{"formula": "CaZnF4", "sg": "Cmmm", "case": "(010) surface, 7.1 Å film", "xc": "vdW-DF-cx", "electron affinity [eV]": 2.99}
{"formula": "Bi2BrCl2I3", "case": "two-dimensional (2D) nanosheet", "xc": "revPBE+D3(BJ)", "remark": "doubtful", "electron affinity [eV]": 4.02}
{"formula": "indium(III) phosphide (InP)", "case": "(110)-oriented slab, thickness of about 8 Å, with substitution of the outermost P by Sb", "xc": "PBE+D3", "electron affinity [eV]": 3.72}
{"formula": "Na5LiC6", "sg": "Imm2", "case": "(010) surface, 18.2 Å film", "xc": "HSE06@PBE", "electron affinity [eV]": 1.09}